Simulation summary

compound; space group; case; method; spin population summed over all La atoms [electrons]; spin population summed over all O atoms [electrons]
hexagonal La2O3; P-3m1; vacancy of O next to a vacancy of O, charge -2, spin 1, on the O site with 6 La at a mean 2.73 Å and the O site with 4 La at a mean 2.39 Å, about Cs symmetry; r2SCAN on HSE06 geometries; 1.36; 0.64